First-principles data

We ran r2SCAN+rVV10 on the band of the antisymmetric Hf-N stretch of N bonded to two C and Hf (mixed with the rock of CH3 bonded to C; skeletal bend at N bonded to two C and Hf; one mode per cell) at the reacting site after the step Si-H* + Hf(NEtMe)4 → Si-Hf(NEtMe)3* + HNEtMe on H–Si(111) (one Si–H bond per surface Si) (1.2 nm² per periodic cell) (remark: the product may have lower forms) and found that its harmonic wavenumber is 582 cm-1 and its harmonic wavenumber with D in place of H is 507 cm-1.